Computed values

The band of the antisymmetric N-C stretch of CH3 bonded to N (3 modes per cell) at the reacting site after the step Mg-O-H* + Hf(NMe2)4 → Mg-O-Hf(NMe2)3* + HNMe2 (earlier: MgCp2 binds at O-H and loses Cp as CpH, then H2O replaces the grafted group's Cp with OH, releasing CpH) on α-cristobalite SiO2(101) surface with 4.9 single silanol groups per nm² (1.6 nm² supercell) was studied in r²SCAN+rVV10 (remark: the product may have lower forms), where its average length of the stretching bonds equals 1.455 Å and its interatomic force constant along the bond axis, from the Cartesian Hessian equals 20.1 eV/Å². Within ωB97M-V//ωB97X-D3(BJ), the gas-phase dissociation SbCl2(OSiMe3)⁻ → SbCl2⁻ + OSiMe3 (remark: not checked against measurements; a ground state's spin is unsure) is found to have a reaction energy for dissociation at 0 K of 3.55 eV. Within DD-r²SCAN, N on O's site next to N on O's site in monoclinic HfO2 in P21/c (on the O site with 3 Hf neighbours at a mean 2.08 Å and the O site with 3 Hf neighbours at a mean 2.08 Å, net spin 1 μB at charge +3 and 2 μB at charge +2, in a metastable form at charge +2) (remark: it has rearranged away from the named sites; the host also self-traps holes; such values missed their lab check) is found to have a free-to-bound emission linewidth at 0 K (hole capture in charge state +2) of 0.61 eV. An In atom (bonded to 1 H at 1.83 Å and 4 O at 2.02 to 2.19 Å; bonded to the added H; 1.3 Å into the amorphous In3GaZn2O8 from the interface) at an O vacancy with added 2 H (charge +2; 1.3 Å into the amorphous In3GaZn2O8 from the interface) in a stack of a-HfO2-coated a-In3GaZn2O8 was studied in r²SCAN ΔSCF on HSE06 geometries (remark: atoms' shifts narrowly missed their lab check; one small model of the interface), where its In 3d chemical shift from the average binding energy in the bulk-like region of the amorphous In3GaZn2O8 in the absence of the defect equals 0.47 eV. MgZnO2 (Pmc21) with Nb on 6.25% of the Zn sites (1.3×10²¹ cm⁻³) (ordered alloy, periodic array of neutral dopants, at the undoped r2SCAN lattice, no spin-orbit coupling) was studied in TASK on r²SCAN geometries (remark: not checked against measurements), where its Fermi velocity relative to that of the undoped band, corrected for supercell zone folding equals 0.94, its Bloch character of the unfolded band at the Fermi energy equals 90 %, its projection of the band onto Nb atoms at the Fermi surface equals 5.5 % and its contribution of the replaced host atom to the band at the Fermi surface before doping equals 2.1 %. Within r²SCAN, an interstitial cobalt atom in hexagonal lanthanum(III) oxide (lowest-energy structure on the migration pathway) (remark: the supercell may bias an open shell's anisotropy; not checked against measurements) is found to have a lowest eigenvalue of the elastic dipole tensor in charge state +1, with the Fermi level at the VBM (positive for lattice expansion) of -0.8 eV, a middle principal elastic dipole moment at charge +1, Fermi level at VBM (sign convention: positive expands the crystal) of -0.8 eV and a largest principal value of the elastic dipole tensor in charge state +1 with the Fermi level at the VBM (positive for lattice expansion) of 8.3 eV. Within GGA-PBEsol, W diffusion along the Σ7 (0001) twist grain boundary in hcp Ru (remark: the same calculation in r2SCAN missed its lab check) is found to have an energy barrier for migration along [3-1-20] of the pair formed by W on a Ru site and a Ru vacancy of 1.78 eV and an energy barrier for migration along [-15-40] of the pair formed by W on a Ru site and a Ru vacancy of 1.78 eV. the reaction MoHCp(CO)3* → MoH(cyclo[CCHCHCHCH])(CO)3* + H* on Mo(110) precovered with 1.7 (Cp) per nm² (1.75 nm² surface supercell) was studied in harmonic transition-state theory on optB88-vdW//rev-vdW-DF2 (remark: the same calculation in rev-vdW-DF2 missed its lab check on clean surfaces' barriers; an adsorbed state may be short-lived; it may split as it lands; the barrier may be too high, as the path starts above the reactants' lowest state; may be too fast, as any rise to the separated fragments isn't counted), where its log10 of the rate constant of the forward reaction in s⁻¹ at 200 °C equals -4.6, its log10 of the rate constant of the forward reaction in s⁻¹ at 300 °C equals -1.4 and its log10 of the rate constant of the forward reaction in s⁻¹ at 400 °C equals 0.9. Cleavage along a (111) plane doped with N at Si sites in CoSi2 (cobalt disilicide) in #225 (fluorite-type, areal density 2.05 nm⁻² of N (1 in 4 primitive cells of the plane), charge-neutral, split between layers 1.53 Å apart, Si termination on both halves, N incorporated in the uncleaved crystal) was studied in r²SCAN (remark: r2SCAN probably overstates the clean faces' magnetism), where its Bader charge on N equals -1.09 e, its minimum N-Co distance equals 1.823 Å and its length increase ΔL perpendicular to the sheet equals -0.07 Å. Within HSE, the complex formed by lithium substituting for magnesium and boron substituting for magnesium in rock-salt magnesia (charge -1, spin 1/2, about Cs symmetry, nucleus: O with 5 Mg at 1.96 to 2.05 Å, 2.8 Å from the atom with the most spin, mean of 2 alike) is found to have an isotropic ¹⁷O HFCC of -40.3 MHz, a ¹⁷O dipolar hyperfine coupling T (A∥ = a_iso + 2T) of -4.16 MHz, a ¹⁷O CQ of 1.66 MHz, an asymmetry parameter η of 0.11, an atomic spin population (Voronoi partitioning) of 0.039 electrons and a s-orbital spin population in the atom's PAW sphere of 0.004 electrons. the gas-phase oxidative-addition pathway from Mo(CH2CHCHCH2)2 + H2 to MoH2(CH2CHCHCH2)2 was studied in r²SCAN-D4//ωB97X-D3(BJ) (remark: the same calculation in ωB97M-V missed its lab check on activation energies; a lower saddle may exist), where its H(TS) − H(separated reactants) at 298 K for triplet step 2 of 2 equals 8.8 kJ mol⁻¹. Within r²SCAN on HSE06 geometries, the complex formed by silicon substituting for aluminum and carbon substituting for nitrogen in wurtzite aluminium nitride (charge +1, spin 1/2, about Cs symmetry, nucleus: N with 4 Al at 1.87 to 1.93 Å, 3.07 Å from the atom with the most spin) (remark: in a test radical the isotropic part was over 25% off the all-electron value) is found to have an isotropic part of the nitrogen-14 hyperfine tensor of 8.20 MHz and a dipolar hyperfine coupling T of ¹⁴N (A∥ = A_iso + 2T) of 3.81 MHz.